Calculated properties

Within RPBE//r2SCAN+rVV10, the reaction O-H* + Co(iPr-amd)2 → O-Co(iPr-amd)* + HiPr-amd (first ligand exchange; iPr-amd = N,N'-diisopropylacetamidinato) on alpha-cristobalite SiO2 (101) surface, single silanol coverage 4.9 /nm² (1.63 nm² supercell) (remark: r2SCAN+rVV10 missed its lab check on barriers; a spin crossing wasn't calculated; its electronic state is in doubt) is found to have an E_a (relative to the adsorbed state) of 0.49 eV.